With a model fitted to full electron-phonon transport (PBEsol, on bands fitted to HSE06's), we obtain for BaSrB4C4 in I422 (carriers: electrons) a peak n-type power factor (PF) of 16 μW/(cm K²). With a model fitted to full electron-phonon transport (PBEsol, on bands fitted to HSE06's, with spin-orbit coupling), we obtain for InAlSb2 in I-42d (carriers: electrons) (remark: not converged) a peak n-type power factor (PF) of 26 μW/(cm K²).